Calculated properties

vdW-DF3-opt1 predicts that ordered Cs₀.₅Rb₀.₅KAuSb in #6 ((001)-plane biaxial strain: -1%) has a theoretical smallest direct gap of 1.006 eV.

HISS+SOC predicts that As3 Ba1 in #12 (remark: doubtful) has a theoretical smallest direct gap of 0.427 eV.